First-principles data

Compound  Symmetry  Method  Hyperbolic bandwidth [eV]  avg. Im ε_inter for λ from 800 to 2500 nm
Sr2IrAu3Ge4  P-4m2  r2SCAN meta-GGA  0.00  32
Ni7Ge2Si  I4/mmm  r2SCAN meta-GGA  0.00  46
Ca2Pd3AuAs4  P-4m2, #115  r2SCAN meta-GGA  0.00  40
Mg4Au5Al  P4/mmm  r2SCAN meta-GGA  0.00  31